TiNbAs (#59) by DFT (r2SCAN) → EFG V$_{zz}$ (Ti) -5.78 ×10²¹ V/m², electric field gradient asymmetry η at the titanium nucleus 0.07, magnitude of e²qQ/h at the Ti site 34.5 MHz, highest Ti NQR frequency 7.40 MHz, EFG V$_{zz}$ (Nb) 2.57 ×10²¹ V/m², electric field gradient asymmetry η at the niobium nucleus 0.33
Au7Zn2Ga2 (C2/m) by DFT (r2SCAN) → average Bader volume of Au 20.0 Å^3, average Bader volume of Zn 12.5 Å^3, average Bader volume of Ga 15.5 Å^3
Y$_5$Os$_4$Ge$_{10}$ (#127) by DFT (r2SCAN) → average Y Bader charge 1.71 e, average Os Bader charge -1.17 e, average Ge Bader charge -0.39 e
Na$_3$IBr$_2$ (#71) by r2SCAN+rVV10 → energy above the hull (EAH) 13 meV per atom, E$_{coh}$ per atom 2.98 eV atom⁻¹, theoretical density 3.51 g/cc, formation energy with SOC -1.671 eV atom⁻¹
La$_2$YPt (#62) by DFT (r2SCAN) → average volume per atom 31.4 Å3/atom
Cu2CdGeTe2S2 (C2) by r2SCAN shifted to the HSE06 gap → calculated E$_{onset}$ − E$_g$ 0.08 eV, threshold energy for direct absorption of 10 per micrometer 1.91 eV, linear absorption coefficient (direct transitions, 589 nm) 19 per μm, ideal solar cell efficiency for a 0.5 μm thick absorber with direct absorption only 29.8 %
TiRhP (#62) by DFT (r2SCAN) → electron occupation of the 3d subshell per titanium atom 3.0, occupied Ti 3d band center relative to the Fermi level -2.31 eV, electron occupation of the 4d subshell per rhodium atom 8.2, occupied Rh 4d band center relative to the Fermi level -3.51 eV, electron occupation of the 3p subshell per phosphorus atom 3.7, occupied P 3p band center relative to the Fermi level -5.17 eV
ScIr$_2$Al (#123) by DFT (r2SCAN) → average Sc Bader charge 1.62 e, average Ir Bader charge -1.90 e, average Al Bader charge 2.19 e